4Hc-tantalum(IV) selenide, Sn substitutional on Se (site 1 of 4), 1 in every 24 substituted by rev-vdW-DF2 (remark: doubtful: it includes the strain energy of another functional's geometry) => substitution energy 2.27 eV
Cr2Co in I4/mmm, Rh substituting for Co, 1 in 9 by DFT-PBEsol => substitution energy 0.25 eV
In2Ga4BP7 in Cm, Si substituting for In (site 2 of 2), 1 in 4 by DFT-HSE06 (remark: doubtful: it includes the strain energy of another functional's geometry) => substitution energy 0.92 eV
intermetallic Ti5Rh3 in #123, Ta substitutional on Ti (site 1 of 3), 1 in every 20 substituted by DFT-r2SCAN => substitution energy 1.11 eV
PtSeTe in #12, vanadium substitutional on Pt (next to 6 Se), 1 in every 12 substituted by MACE-MPA-0 (machine-learned potential) (remark: doubtful: it includes the strain energy of another functional's geometry) => substitution energy -0.23 eV
β-moly disilicide in #180, Ti substitutional on Si, 1 in every 18 substituted by PET-OMAD-S (machine-learned potential) => substitution energy 0.39 eV
intermetallic TiNbMo2 in #123, Fe substitutional on Mo, 1 in every 16 substituted by DFT-PBEsol => substitution energy -0.25 eV
Sn3O4 in P21/c, Au substituting for Sn (3-fold site), 1 in 12 by r2SCAN+rVV10 => substitution energy 4.27 eV